| Crystal | Space group | Case | Method | Remark | Result |
|---|---|---|---|---|---|
| a-GaZnO (Ga:Zn = 1:2) | - | O atom (bonded to 2 Ga and 1 Zn; 3.43 Å from the defect) at interstitial H (charge -1; as a hydroxyl; nearest metals Zn at 2.4 Å, Zn at 2.6 Å, Zn at 2.6 Å, Zn at 2.6 Å and Zn at 2.7 Å) | LAK on r2SCAN geometries | such values missed their lab check; a learned potential made the glass; metals trap two of the electrons, and in HSE06 such forms are almost never as stable as charge +1; includes a lasting rearrangement of the glass | electric quadrupole coupling constant C_Q of the O-17 nucleus 4.38 MHz |
| hydrogenated amorphous silicon (a-Si:H) containing 10% hydrogen (H₁₂Si₁₀₈ supercell) | - | reaction Si-H + HBr → Si-Br + H2 of one molecule with one Si-H bond, at one 1.49 Å bond picked for a low transition state, with the attacked Si bonded to H at 1.49, Si at 2.37, Si at 2.42 and Si at 2.48 Å, and the leaving H to 1 Si, with the molecule beside it, before it reacts | r2SCAN+rVV10 | a learned potential made the glass | partial charge of the attacked silicon from Bader analysis 0.74 e; Bader effective charge of the departing H atom -0.61 e; Bader charge on the Br atom of the molecule -0.27 e; Bader charge of the transferred hydrogen 0.19 e |
| aqueous cleavage of the Si-C bond of SiF3-CH=CH2 (a cluster model of a low-k film, as made or after a plasma) by F⁻ | - | 3 added explicit waters, c(etchant) = 1 mol/L, associative path instead of the lowest path located | DLPNO-CCSD(T)/CBS//B3LYP-D4 plus ωB97M-V/SMD solvation | this method missed its lab check; rough, as a constrained structure stands in for a saddle | effective activation Gibbs energy at 25 °C (maximum rise above the lowest preceding minimum, reactants included) 127.1 kJ/mol |
| oxidation of the Si–Ge bond in SiH(OH)₂-GeH₃ (a cluster model of SiGe) by aqueous H₂O₂ in the presence of NH₃ | - | stepwise oxidation mechanism, with 3 additional explicit waters, etchant as a preformed complex at 1 M | ωB97M-V/C-PCM//B3LYP-D4 | this method missed its lab check; the change with temperature is unreliable; ωB97M-V's barriers for Ge and SiGe are far above those from measured etch rates | log10 of the Eyring rate constant per bond (s⁻¹) at 80 °C and 1 M preassociated etchant 3.6 |
| amorphous In-Ga-Zn oxide (In:Ga:Zn = 1:1:2) | - | O atom (neighbours Ga at 1.87 Å (which has 4 O), In at 2.09 Å (5 O), In at 2.21 Å (7 O), Zn at 2.44 Å (5 O)), defect-free, quenched sample 5, 1 eV broadening, energy scale calibrated to ZnO's measured peak | LAK with a full core hole on r2SCAN geometries | such values missed their lab check; a learned potential made the glass | O K-edge absorption onset at a cross section of 0.25 Mb 531.36 eV; centre of gravity of the oxygen K-edge X-ray absorption spectrum over 528–548 eV 538.52 eV; position of the 1st of 2 absorption peaks at the O K edge 532.9 eV; energy position of oxygen K-edge XANES peak 2 of 2 537.1 eV |
| amorphous In-Ga oxide (In:Ga = 3:1) | - | In atom (bonded to 4 O; 3.55 Å from the defect) at an O vacancy holding two H (charge 0; as two H on metals; the missing O was bonded to 3 In and 1 Ga; nearest metals Ga at 2.1 Å, In at 2.2 Å, In at 2.2 Å, In at 2.3 Å and In at 3.6 Å) | r²SCAN | such values missed their lab check, which had only other elements; a learned potential made the glass | quadrupole coupling constant C_Q of ¹¹⁵In 214 MHz; asymmetry parameter of the nuclear quadrupole interaction 0.22 |
| MgZn7Se8 | F-43m | interstitial P, an ordered alloy | r2SCAN with HSE06 band edges | a lower state may be missing | ZPL (h⁺ capture at q = 0) 1.26 eV; relaxation energy for hole capture in charge state 0 0.86 eV |
| Pt(111) without adsorbates | - | one impact of a neutral 4 eV Xe atom, incidence angle 45° from the surface normal, impact parameters 1.61 and 0.84 Å to two top-layer Pt atoms, slab at 0 K, depth measured from the topmost host atom, positive inward | r2SCAN molecular dynamics | one trajectory, not a mean | distance from the impinging particle to its closest neighbor after 1.3 fs of simulation time 4.47 Å; distance from the impinging particle to its closest neighbor after 27.2 fs of simulation time 4.12 Å; distance from the impinging particle to its closest neighbor after 53.7 fs of simulation time 3.63 Å; distance from the impinging particle to its closest neighbor after 80.1 fs of simulation time 3.05 Å; distance from the impinging particle to its closest neighbor after 107.1 fs of simulation time 2.53 Å; distance from the impinging particle to its closest neighbor after 130.4 fs of simulation time 2.28 Å |
| β-Si3N4(0001) with 6.0 F and 6.0 NH per nm² | - | top Si atom (originally bonded to 3 N and 1 F) carrying 1 Me2amd (the surface has 1 F fewer; Me2amd = N,N'-dimethylacetamidinate), 1.50 nm² cell | r2SCAN+rVV10 | - | q_Bader(Si) 3.21 e; sum of the Bader charges of the ligands -0.74 e; outward movement of the Si atom 0.10 Å; minimum Si-surface bond length 1.70 Å; number of unbroken bonds between the Si atom and the surface 3 |
| amorphous In-Ga oxide (In:Ga = 1:2) | - | metal atom (of those within 4 Å) whose 1s level changes most at interstitial H (charge +1) | HSE06 ΔSCF on r2SCAN geometries | not checked against measurements; a learned potential made the glass; some sites aren't minima in HSE06; some sites include a lasting rearrangement of the glass | In 3d binding energy shift scatter (1σ, 11 sites where the selected atom is In) 0.28 eV |
| interstitial-type O defect near the boundary of non-crystalline HfO₂ on non-crystalline InGa₃Zn₂O₈ | - | inside the amorphous HfO₂ film, 3.4 Å off interface 2, +2 state bonded to 2 hafnium and 1 oxygen, -2 state bonded to 3 hafnium | HSE | one site in one model; a metastable level; the defect moves or rebonds away from this site; its depth differs with its charge; this method missed its lab check | Et − Ev (0/-1), a-InGa₃Zn₂O₈ 1.75 eV; trap level (0/-1) below EC of a-InGa₃Zn₂O₈ 1.11 eV; Et − Ev (0/-1), a-HfO₂ 1.67 eV; trap level (0/-1) below EC of a-HfO₂ 3.89 eV; Et − Ev (0/-2), a-InGa₃Zn₂O₈ 1.50 eV; Et − Ev (-1/-2), a-InGa₃Zn₂O₈ 1.24 eV |
| loss of one O atom from adsorbed RuOF₄ to the Ru(0001) surface, leaving RuF₄* and O*, at a C₂H₅ precoverage of 4.9 per nm² | - | in-plane cell area 1.02 nm² | rev-vdW-DF2 | the layer has a lower arrangement that the search missed; the saddle has no imaginary mode on a rigid slab; the search may have missed a lower arrangement of the layer | breaking Ru-O bond distance at the TS 2.75 Å; net QTAIM charge on the adsorbate in the transition state -2.07 e; ZPVE correction to the forward barrier height -0.01 eV |